{"compound": "Al5InP6", "space_group": "#157", "method": "GFN1-xTB (tight binding)", "bulk modulus [GPa]": 70}
{"compound": "ordered Sn0.5Si0.5O2", "space_group": "#3", "method": "MACE-MPA-0 (machine-learned potential)", "bulk modulus [GPa]": 25}
{"compound": "Ca6SiCO2", "space_group": "Fm-3m", "method": "PBEsol", "bulk modulus [GPa]": 69}
{"compound": "Sn2GeSSe5", "space_group": "#8", "method": "PET-OMat-S+D3(BJ) (machine-learned potential)", "bulk modulus [GPa]": 34}